Calculated properties

Task: estimate the optB88-vdW result for C5H7N11O6 (space group P-1) (at 0.5 GPa) (remark: doubtful).
Answer: direction-averaged hole mass m_h (harmonic mean) 4.556 m₀

Task: estimate the r2SCAN result for MgBe3Se4 (space group P-43m) (+3% biaxial strain in the (001) plane).
Answer: direction-averaged hole mass m_h (harmonic mean) 0.473 m₀, E_strained − E_unstrained 10.96 meV/atom and average in-plane stress (tensile positive) 2.944 GPa

Q: What does HSE06+D3(BJ) give for C₆H₄Br₂O₂Se (space group Pc) (at a pressure of 1.5 GPa) (remark: doubtful)?
A: The direction-averaged hole mass m_h (harmonic mean) is 4.165 m₀.

Q: What does r2SCAN give for lutetium scandate (space group R3c) (remark: doubtful)?
A: The direction-averaged hole mass m_h (harmonic mean) is 1.594 m₀.

Task: estimate the PBEsol result for Sr₂AuAsO₆ (space group C2/m).
Answer: direction-averaged hole mass m_h (harmonic mean) 2.944 m₀, G_Hill 42.43 GPa, Young's modulus (Voigt–Reuss–Hill average) 114.2 GPa, ν_H 0.346 and polycrystalline P-wave velocity 5.130 km s⁻¹

Task: estimate the WC result for CsPbInCl₆ (space group P312) (remark: doubtful).
Answer: direction-averaged hole mass m_h (harmonic mean) 7.013 m₀

Task: estimate the r2SCAN+D3(BJ) result for Zr₂SnSSe₅ (space group Cm) (remark: doubtful: the gap is so narrow that the bands may be inverted).
Answer: direction-averaged hole mass m_h (harmonic mean) 0.595 m₀

Task: estimate the r2SCAN+D3(BJ) result for C₁₀H₁₀Au₂Cl₂N₂O₂ (space group P1̄) (remark: doubtful).
Answer: direction-averaged hole mass m_h (harmonic mean) 5.812 m₀

Task: estimate the r2SCAN result for BaSr₂MgAs₂O (space group I4mm).
Answer: direction-averaged hole mass m_h (harmonic mean) 0.425 m₀

Q: What does SOGGA give for C₈H₆O₄S₂W (space group P1̄) (at a pressure of 1 GPa)?
A: The direction-averaged hole mass m_h (harmonic mean) is 3.344 m₀.

Task: estimate the r2SCAN result for aluminium hydride (space group R3̄c) (at a pressure of 20 GPa).
Answer: direction-averaged hole mass m_h (harmonic mean) 0.743 m₀

Q: What does r2SCAN give for vanadia (space group Pbam) (remark: doubtful)?
A: The direction-averaged hole mass m_h (harmonic mean) is 2.315 m₀.